[r²SCAN+rVV10] AuLaSb (P6_3/mmc): mean Bader effective charge QB of La = 1.60 e, mean Bader effective charge QB of Au = -0.93 e, mean Bader effective charge QB of Sb = -0.67 e
[r2SCAN meta-GGA] In2AgHf (P4/mmm): hafnium electric field gradient (Vzz) = 0.60 ×10²¹ V/m², EFG asymmetry (Hf) = 0.00, Hf NQCC (absolute value) = 48.9 MHz, highest zero-field quadrupole resonance frequency of the Hf nuclei = 10.5 MHz, silver electric field gradient (Vzz) = 5.80 ×10²¹ V/m², EFG asymmetry (Ag) = 0.00
[r2SCAN meta-GGA] ZnRh2Ca3 (R-3c): abs. cross section per particle volume (small sphere in water, 400–700 nm) = 21 μm²/μm³, abs. cross section per particle volume (small sphere in water, 700–1350 nm) = 6.5 μm²/μm³
[HSE06 hybrid DFT] CuAlSi (F-43m): theoretical E_gap = 0.00 eV
[r2SCAN meta-GGA] CrB-type IrTh: bulk modulus B = 139 GPa
[r2SCAN meta-GGA] NpAcBa2O6 (P2_1/c): enthalpy of formation = -3.35 eV atom⁻¹
[r2SCAN meta-GGA] PtPd2Sr4 (R-3m): palladium electric field gradient (Vzz) = -0.58 ×10²¹ V/m², EFG asymmetry (Pd) = 0.00, Pd NQCC (absolute value) = 9.20 MHz, highest zero-field quadrupole resonance frequency of the Pd nuclei = 2.76 MHz
[r2SCAN meta-GGA] Ni3NbCa2As4 (P-4m2): product of resistivity and electron mean free path along the least favourable axis = 56.1 ×10⁻¹⁶ Ω m²
[r²SCAN+rVV10] Ce2TlK3S6 (C2/m): energy separation between the two highest valence bands = 0.74 eV
[r²SCAN+rVV10 shifted to the HSE06 gap] RbSbCl2F2 (P2/c): long-wavelength refractive index = 1.79, electronic dielectric constant = 3.20, real part of the complex refractive index at 589 nm = 1.83, static electronic birefringence = 0.281, double refraction for 589 nm light = 0.324, Abbe no. = 25
[r2SCAN meta-GGA] NiPt2 (C2/m): DOS at the Fermi level (SOC included) = 0.80 per eV per atom, cohesive energy with SOC = 5.03 eV atom⁻¹
[r2SCAN meta-GGA] MoPaTbO6 (P4_2nm): electron DOS mass mde = 5.9 mₑ, conduction band effective density of states Nc at 300 K = 3.6e+20 per cm³, splitting between the lowest CB and the next like-spin CB = 0.00 eV, energy of the opposite-spin conduction band minimum above the CBM = 0.74 eV, hole effective mass = 12 mₑ, hole density-of-states effective mass = 5.6 mₑ